CuMnCeGe<sub>2</sub> [I-4m2] by MACE-MPA-0 (machine-learned potential) → lowest Γ-point phonon frequency excluding acoustic modes (imaginary reported as negative) 89.29 1/cm